At the r²SCAN+rVV10 level, ZrCl$_{4}$ adsorbed on the clean Ta(110) surface (adsorbed as the whole molecule, 0.81 per square nanometre) (remark: partly dissociated, with a bond stretched by over 18%) shows a deformation energy of the surface of 0.89 eV, an E$_{def}$(adsorbate) of 5.81 eV, an interaction term of the adsorption energy, with adsorbate and surface in their deformed geometries of -10.70 eV, a non-local van der Waals contribution to the adsorption energy of -0.85 eV, a zero-point vibrational energy difference upon adsorption of 0.02 eV and a highest harmonic ν̃ of the adsorbate of 244 cm⁻¹. According to r²SCAN+rVV10, GaCl$_{3}$ on an a-Al$_{2}$O$_{3}$ surface with an OH density of 7.2 nm⁻² (adsorbed as the whole molecule, 0.90 per square nanometre) (remark: one small patch, and a learned potential made the glass; the surface is metastable, as it has a lower form; a bond of the surface opens) has a deformation energy of the surface of 0.35 eV, an E$_{def}$(adsorbate) of 0.45 eV, an interaction term of the adsorption energy, with adsorbate and surface in their deformed geometries of -3.05 eV, a non-local van der Waals contribution to the adsorption energy of -0.35 eV, a zero-point vibrational energy difference upon adsorption of 0.03 eV and a highest harmonic ν̃ of the adsorbate of 421 cm⁻¹. According to r²SCAN+rVV10, Cl adatom on F-terminated Si(111) (one F per top-layer Si atom) (adsorbate density 0.87 nm^-2) (remark: an idealized termination; a bond of the surface opens) has a deformation energy of the surface of 2.33 eV, an interaction term of the adsorption energy, with adsorbate and surface in their deformed geometries of -4.06 eV, a non-local van der Waals contribution to the adsorption energy of -0.16 eV, a zero-point vibrational energy difference upon adsorption of 0.04 eV and a highest harmonic ν̃ of the adsorbate of 545 cm⁻¹. According to r²SCAN+rVV10, AlMe2(OiPr) adsorbed on amorphous HfO2 with 6.7 OH per nm² (coverage 0.84 per nm², intact) (remark: one small patch, and a learned potential made the glass) has a deformation energy of the surface of 0.58 eV, an E$_{def}$(adsorbate) of 0.85 eV, an interaction term of the adsorption energy, with adsorbate and surface in their deformed geometries of -4.10 eV and a non-local van der Waals contribution to the adsorption energy of -0.74 eV. According to r²SCAN+rVV10, tBuNH2 adsorbed on bare C54-TiSi2(001) (coverage 0.64 per nm², intact) (remark: the thin slab distorts; the surface is metastable, as it has a lower form) has a deformation energy of the surface of 0.10 eV, an E$_{def}$(adsorbate) of 0.05 eV, an interaction term of the adsorption energy, with adsorbate and surface in their deformed geometries of -1.65 eV and a non-local van der Waals contribution to the adsorption energy of -0.35 eV. According to r²SCAN+rVV10, NH$_{2}$ on clean In$_{0.5}$Ga$_{0.5}$As(110) (adsorbed as the whole molecule, 0.69 per square nanometre) (remark: the alloy is an ordered stand-in) has a deformation energy of the surface of 1.21 eV, an E$_{def}$(adsorbate) of 0.04 eV, an interaction term of the adsorption energy, with adsorbate and surface in their deformed geometries of -3.08 eV, a non-local van der Waals contribution to the adsorption energy of -0.10 eV, a zero-point vibrational energy difference upon adsorption of 0.16 eV and a highest harmonic ν̃ of the adsorbate of 3600 cm⁻¹. At the r²SCAN+rVV10 level, NMe3 adsorbed on amorphous Si3N4 with 4.3 NH2 and 4.3 NH per nm² (adsorbed as the whole molecule, 0.86 per square nanometre) (remark: one small patch, and a learned potential made the glass; the surface is metastable, as it has a lower form) shows a deformation energy of the surface of 0.11 eV, an E$_{def}$(adsorbate) of 0.01 eV, an interaction term of the adsorption energy, with adsorbate and surface in their deformed geometries of -0.68 eV and a non-local van der Waals contribution to the adsorption energy of -0.28 eV. At the r²SCAN+rVV10 level, atomic O adsorbed on a-Ta$_{2}$O$_{5}$ with 4.7 OH nm⁻² (adsorbate density 0.79 nm^-2) (remark: one small patch, and a learned potential made the glass; the surface is metastable, as it has a lower form; a bond of the surface opens) shows a deformation energy of the surface of 1.42 eV, an interaction term of the adsorption energy, with adsorbate and surface in their deformed geometries of -3.61 eV, a non-local van der Waals contribution to the adsorption energy of -0.10 eV, a zero-point vibrational energy difference upon adsorption of 0.09 eV and a highest harmonic ν̃ of the adsorbate of 927 cm⁻¹. According to r²SCAN+rVV10, TiCl$_{4}$ on fluorinated monoclinic ZrO$_{2}$($\bar{1}$11) with 18.0 F/nm² (adsorbed as the whole molecule, 0.75 per square nanometre) (remark: partly dissociated, with a bond stretched by over 18%; the surface is metastable, as it has a lower form; a bond of the surface opens) has a deformation energy of the surface of 2.07 eV, an E$_{def}$(adsorbate) of 2.16 eV, an interaction term of the adsorption energy, with adsorbate and surface in their deformed geometries of -5.20 eV, a non-local van der Waals contribution to the adsorption energy of -0.49 eV, a zero-point vibrational energy difference upon adsorption of 0.03 eV and a highest harmonic ν̃ of the adsorbate of 471 cm⁻¹. According to r²SCAN+rVV10, SiH$_{3}$(NiPr$_{2}$) on the fully Si–OH terminated 4H-SiC(0001) surface (adsorbed as the whole molecule, 1.02 per square nanometre) (remark: an idealized termination) has a deformation energy of the surface of 0.01 eV, an E$_{def}$(adsorbate) of 0.01 eV, an interaction term of the adsorption energy, with adsorbate and surface in their deformed geometries of -0.56 eV and a non-local van der Waals contribution to the adsorption energy of -0.42 eV. According to r²SCAN+rVV10, CH$_{4}$/fluorinated rutile-TiO$_{2}$(110) (F_t 5.2 nm⁻², F_br 5.2 nm⁻²) (adsorbed as the whole molecule, 0.87 per square nanometre) (remark: the surface is metastable, as it has a lower form) has a deformation energy of the surface of 0.00 eV, an E$_{def}$(adsorbate) of 0.00 eV, an interaction term of the adsorption energy, with adsorbate and surface in their deformed geometries of -0.13 eV, a non-local van der Waals contribution to the adsorption energy of -0.09 eV, a zero-point vibrational energy difference upon adsorption of 0.03 eV and a highest harmonic ν̃ of the adsorbate of 3147 cm⁻¹. According to r²SCAN+rVV10, SiMe3Cl adsorbed on bare α-quartz SiO2(0001), closed by siloxane bridges (adsorbed as the whole molecule, 0.70 per square nanometre) has a deformation energy of the surface of 0.01 eV, an E$_{def}$(adsorbate) of 0.01 eV, an interaction term of the adsorption energy, with adsorbate and surface in their deformed geometries of -0.36 eV and a non-local van der Waals contribution to the adsorption energy of -0.24 eV. According to r²SCAN+rVV10, trimethylindium (TMI) on pristine TiN(100) (adsorbed as the whole molecule, 0.86 per square nanometre) has a deformation energy of the surface of 0.11 eV, an E$_{def}$(adsorbate) of 0.30 eV, an interaction term of the adsorption energy, with adsorbate and surface in their deformed geometries of -1.89 eV and a non-local van der Waals contribution to the adsorption energy of -0.54 eV. At the r²SCAN+rVV10 level, W(CO)$_{6}$ adsorbed on the clean Rh(111) surface (adsorbed as the whole molecule, 1.01 per square nanometre) (remark: at best metastable, as a reacted form is lower in r2SCAN+rVV10) shows a deformation energy of the surface of 0.00 eV, an E$_{def}$(adsorbate) of 0.02 eV, an interaction term of the adsorption energy, with adsorbate and surface in their deformed geometries of -0.65 eV and a non-local van der Waals contribution to the adsorption energy of -0.55 eV. According to r²SCAN+rVV10, ZrCl$_{4}$ adsorption on clean Ia-3 Y$_{2}$O$_{3}$(111) (adsorbed as the whole molecule, 0.52 per square nanometre) has a deformation energy of the surface of 1.82 eV, an E$_{def}$(adsorbate) of 2.45 eV, an interaction term of the adsorption energy, with adsorbate and surface in their deformed geometries of -8.18 eV, a non-local van der Waals contribution to the adsorption energy of -0.51 eV, a zero-point vibrational energy difference upon adsorption of 0.02 eV and a highest harmonic ν̃ of the adsorbate of 713 cm⁻¹. At the r²SCAN+rVV10 level, MoF$_{6}$ adsorbed on the clean Co(0001) surface (adsorbed as the whole molecule, 1.19 per square nanometre) (remark: at best metastable, as a reacted form is lower in r2SCAN+rVV10) shows a deformation energy of the surface of 0.11 eV, an E$_{def}$(adsorbate) of 1.12 eV, an interaction term of the adsorption energy, with adsorbate and surface in their deformed geometries of -3.06 eV and a non-local van der Waals contribution to the adsorption energy of -0.37 eV. According to r²SCAN+rVV10, SiMe3(NMe2) adsorbed on bare α-MoO3(010) (adsorbed as the whole molecule, 0.77 per square nanometre) (remark: the gap nearly closes, so it's sensitive to the cell and method; at best metastable, as a reacted form is lower in r2SCAN+rVV10) has a deformation energy of the surface of 0.06 eV, an E$_{def}$(adsorbate) of 0.11 eV, an interaction term of the adsorption energy, with adsorbate and surface in their deformed geometries of -0.91 eV and a non-local van der Waals contribution to the adsorption energy of -0.38 eV. According to r²SCAN+rVV10, Al(NMe2)3 adsorbed on bare Ru(0001) (coverage 0.99 per nm², intact) has a deformation energy of the surface of 0.41 eV, an E$_{def}$(adsorbate) of 1.52 eV, an interaction term of the adsorption energy, with adsorbate and surface in their deformed geometries of -5.70 eV and a non-local van der Waals contribution to the adsorption energy of -1.24 eV. At the r²SCAN+rVV10 level, a freestanding MoS$_{2}$ monolayer with adsorbed N$_{2}$H$_{4}$ (adsorbed as the whole molecule, 0.72 per square nanometre) shows a deformation energy of the surface of 0.00 eV, an E$_{def}$(adsorbate) of 0.00 eV, an interaction term of the adsorption energy, with adsorbate and surface in their deformed geometries of -0.28 eV, a non-local van der Waals contribution to the adsorption energy of -0.16 eV, a zero-point vibrational energy difference upon adsorption of 0.02 eV and a highest harmonic ν̃ of the adsorbate of 3547 cm⁻¹. At the r²SCAN+rVV10 level, SiH(NMe2)3 adsorbed on bare Ir(111) (coverage 0.98 per nm², intact) (remark: at best metastable, as a reacted form is lower in r2SCAN+rVV10) shows a deformation energy of the surface of 0.07 eV, an E$_{def}$(adsorbate) of 0.45 eV, an interaction term of the adsorption energy, with adsorbate and surface in their deformed geometries of -2.42 eV and a non-local van der Waals contribution to the adsorption energy of -0.90 eV. According to r²SCAN+rVV10, HfCl$_{4}$ on rutile-phase SnO$_{2}$(110) bearing 4.7 singly coordinated OH and 4.7 bridging OH per nm² (adsorbed as the whole molecule, 0.78 per square nanometre) has a deformation energy of the surface of 1.64 eV, an E$_{def}$(adsorbate) of 1.83 eV, an interaction term of the adsorption energy, with adsorbate and surface in their deformed geometries of -5.38 eV, a non-local van der Waals contribution to the adsorption energy of -0.46 eV, a zero-point vibrational energy difference upon adsorption of 0.02 eV and a highest harmonic ν̃ of the adsorbate of 352 cm⁻¹. At the r²SCAN+rVV10 level, Si$_{2}$H$_{6}$ adsorbed on the clean Cu(111) surface (adsorbed as the whole molecule, 1.14 per square nanometre) (remark: partly dissociated, with a bond stretched by over 18%; at best metastable, as a reacted form is lower in r2SCAN+rVV10) shows a deformation energy of the surface of 0.15 eV, an E$_{def}$(adsorbate) of 2.36 eV, an interaction term of the adsorption energy, with adsorbate and surface in their deformed geometries of -4.00 eV and a non-local van der Waals contribution to the adsorption energy of -0.47 eV. According to r²SCAN+rVV10, atomic Cl on bare m-WO$_{3}$ (001) (adsorbate density 0.92 nm^-2) has a deformation energy of the surface of 0.23 eV, an interaction term of the adsorption energy, with adsorbate and surface in their deformed geometries of -0.90 eV, a non-local van der Waals contribution to the adsorption energy of -0.18 eV, a zero-point vibrational energy difference upon adsorption of 0.03 eV and a highest harmonic ν̃ of the adsorbate of 257 cm⁻¹. According to r²SCAN+rVV10, AlMe2Cl on clean Pt(111) (adsorbed as the whole molecule, 0.94 per square nanometre) (remark: partly dissociated, with a bond stretched by over 18%) has a deformation energy of the surface of 0.47 eV, an E$_{def}$(adsorbate) of 4.59 eV, an interaction term of the adsorption energy, with adsorbate and surface in their deformed geometries of -7.78 eV and a non-local van der Waals contribution to the adsorption energy of -0.57 eV.